Simulation summary

[r2SCAN+rVV10] Re/1T-ZrS₂ monolayer with one upper-face S monovacancy (one Re atom, no substrate), landing site when arriving from above: atoms-in-molecules (AIM) charge on Re = -0.16 e, Re magnetic moment (Hirshfeld) = 0.71 μ_B, total magnetisation = 1 μ_B, shortest rhenium–sulfur distance = 2.36 Å, shortest rhenium–zirconium distance = 2.55 Å
[r2SCAN+rVV10] ordered Ga₀.₅Al₀.₅Sb (space group No. 115), hafnium atom occupying an aluminum lattice site, ordered alloy: QTAIM charge of the Hf atom with the defect in the +1 charge state = 1.60 e, QTAIM charge of the Hf atom with the defect in the 0 charge state = 1.46 e
[r2SCAN with semicore states] amorphous 5:1:6 indium-gallium-zinc oxide, Zn atom (bonded to 5 O at 2.03 to 2.08 Å) (the lower in coupling of 2 such), pristine structure from quench run 5 (remark: such values missed their lab check; a learned potential made the glass): ⁶⁷Zn quadrupolar coupling constant C_Q = -10.4 MHz
[ωB97M-V/C-PCM//B3LYP-D4] water-induced Si–O bond rupture facilitated by aqueous H₃PO₄ in the organosilicate low-k model compound Si(CH₃)F₂-OSiH₃, 3 additional explicit water molecules, 1 M etchant, associative mechanism (remark: this method missed its lab check; the change with temperature is unreliable): log10(k_Eyring/s⁻¹) per bond at 80 °C with 1 mol/L etchant = 1.9, log10(k_Eyring/s⁻¹) per bond at 160 °C with 1 mol/L etchant = 2.0
[r2SCAN molecular dynamics] aminated m-HfO₂(001) surface, with 3.8 nm⁻² bridging NH₂ and 3.8 nm⁻² bridging OH, one impact of a neutral 25 eV Ar atom, normally incident, aim offset 0.1 Å from the highest Hf atom, line passing H (1.2 Å above the top) at 1.90 Å and N (0.4 Å above the top) at 1.82 Å, slab 0 K, depth origin at the host's highest atom, increasing downward, negative above (remark: one trajectory, not a mean): Ek(projectile) at t = 37.6 fs = 7.96 eV, Ek(projectile) at t = 46.6 fs = 12.00 eV, Ek(projectile) at t = 55.6 fs = 12.39 eV, Ek(projectile) at t = 64.6 fs = 12.46 eV, Ek(projectile) at t = 73.6 fs = 12.48 eV, Ek(projectile) at t = 82 fs = 12.47 eV
[DFT (r2SCAN)] wurtzite AlN (space group P63mc), Au on Al's site, net spin 1 μB at charge -1 and 0 μB at charge -2 (remark: the carrier changes its orbital on the way; such barriers missed their lab check, and real ones can be far lower): classical electron-capture energy barrier from the crossing of the configuration-coordinate curves, initial charge -1 = 1.59 eV, electron capture barrier from Marcus theory (initial charge state -1) = 1.47 eV, Marcus hole-capture barrier, q = -2 = 1.06 eV
[DFT (PBEsol)] Ti(0001)-supported Zn2 cluster, lowest-energy structure found, unreacted with the surface (remark: the same calculation in r2SCAN+rVV10 missed its lab check; the program warned about an electronic state; the slab's magnetism may be an artefact): binding energy per atom relative to isolated adatoms (positive = bound) = 0.04 eV, E_(N−1) + E1 − EN (adsorbed clusters and isolated adatom) = 0.07 eV, ΔE per atom relative to bulk metal = -0.32 eV, energy released per atom on forming the adsorbed cluster from free gas-phase atoms (positive if exothermic) = 1.90 eV
[DFT (r2SCAN)] Zn at the coincidence interface of Mo(110) with Ti(0001), one solute atom per 1.05 nm², matched at 15:14 surface cells, rotated by 0.4°, Ti strained by 1.4% and -0.6% (remark: not checked against measurements; an idealized interface, with no sites tried inside the Ti; the partner has distorted; may depend strongly on the coverage; the host has moments that may be an artifact): ΔE_seg (free surface) for a solute moving from a bulk Mo substitutional site onto the Mo fracture surface, negative if bound = -1.00 eV
[rev-vdW-DF2] Ni(CH2CHCH2)Cp adsorbed on Si-terminated NiSi2(111) precovered with 5.2 CH2CHCH2 per nm², A = 1.15 nm² (remark: the search may have missed a lower arrangement of the layer): longest intra-adsorbate Ni-C bond length = 2.15 Å, maximum C-C bond length within the adsorbate = 1.45 Å
[DFT (r2SCAN)] polar orthorhombic (Pca21) ZrO2 with Ba on 6.25% of the cation sites and compensating vacancies on 3.12% of the O sites, (111) film at -2% biaxial strain, one quasi-random Zr30Ba2O62 cell, lowest unconstrained path found for polarization reversal in 32 formula units (remark: not checked against measurements; the path passes a structure below both polar states): polarization switching barrier = 22.3 meV per formula unit
[ωB97M(2) with measured sublimation enthalpies] reaction Ir(acac)(CO)2(g) + B2H6(g) → Ir(s) + 3/2 C2H4(g) + 4 CO(g) + 1/2 H2(g) + 2 BH3(g), acac: acetylacetonate (remark: the same calculation in ωB97M-V missed its lab check): ΔH(298 K) of reaction = 5.56 eV
[LC-ωPBE-D3(BJ)/SMD//B3LYP-D4] the aqueous oxidation of the Ge-H bond of Ge(GeH3)(SiH3)2-H (a cluster model of SiGe) by peracetic acid, 3 further explicit waters, etchant at 1 mol/L, one-step oxidation (remark: this method missed its lab check; B3LYP-D4 and ωB97M-V disagree, so the saddle may be misplaced; ωB97M-V's barriers for Ge and SiGe are far above those from measured etch rates): activation free energy at 25 °C (largest rise from the reactants or any earlier minimum) = 137.3 kJ mol⁻¹, log10(k_Eyring/s⁻¹) per bond at 25 °C with 1 mol/L etchant = -11.3
[transition-state theory on RPBE with PBEsol's prefactor] single W adatom on a single pseudomorphic layer of Ir on Rh(111) (remark: not checked against measurements; the added element's arrangement is assumed): jump rate per path along the easiest diffusion direction at 25 °C = 500 s⁻¹, jump rate per path along the easiest diffusion direction at 100 °C = 46000 s⁻¹, jump rate per path along the easiest diffusion direction at 250 °C = 8.1e+06 s⁻¹, jump rate per path along the easiest diffusion direction at 400 °C = 1.4e+08 s⁻¹
[rev-vdW-DF2 on r2SCAN+rVV10 geometries] amorphous La2O3, reaction La-O + NH3 → La-NH2 + H-O of one molecule with one La-O bond, at one 2.36 Å bond picked as typical, with the attacked La bonded to 6 O, and the leaving O to 4 La at angles of 100°, 120° and 133° to the bond (remark: not checked against measurements; a learned potential made the glass; other bonds change too; the search is unsure in glasses with a metal): encounter complex energy relative to the infinitely separated molecule and glass = 0.38 eV
[DFT (r2SCAN)] an O vacancy with added 2 H near the interface of HfO2 on Si(001), 6.5 Å into the amorphous HfO2 from interface 1, the upper (001) face of Si against HfO2 (remark: one site in one model; not checked against measurements): energy released on binding 2 free H atoms at constant charge 0 = 5.98 eV, binding energy relative to 2 free H atoms (positive if bound), Fermi level at the CBM of Si = 5.59 eV
[r2SCAN+rVV10] bare β-Si₃N₄ (0001) surface, surface N atom (bonded to H and 2 Si; 0.3 Å below the adsorbate-free surface's top heavy atom) beside reacted Ta(NMe2)5 (split into C8H23N4Ta (on N and Si), H (on N) and C2H6N (on Si)), θ = 0.67 nm⁻² (remark: the surface is metastable, as it has a lower form; other products may be lower): bond length d(N-H) = 1.01 Å, smallest bond length d(N–Si) = 1.69 Å, longest N–Si bond length = 1.73 Å